{"formula": "NiZnAs(001)", "sg": "P4/nmm, no. 129", "case": "16.6 Å thick film", "xc": "LDA", "density of states within about 0.2 eV of the Fermi level [states/eV per atom]": 0.529}
{"formula": "ScPd₂In₇", "sg": "I4/mmm, no. 139", "xc": "BEEF-vdW", "density of states within about 0.2 eV of the Fermi level [states/eV per atom]": 0.327}
{"formula": "Ti₄AuC₂Sb(112̄0)", "sg": "P6̄m2, no. 187", "case": "6.2 Å thick film", "xc": "HSE06", "density of states within about 0.2 eV of the Fermi level [states/eV per atom]": 0.458}
{"formula": "Zr₃RhN", "case": "film with its surfaces parallel to the (110) planes, about 9 Å thick, orientation given in the ordered crystal's axes, with tin in place of the outermost zirconium", "xc": "PBEsol", "density of states within about 0.2 eV of the Fermi level [states/eV per atom]": 0.673}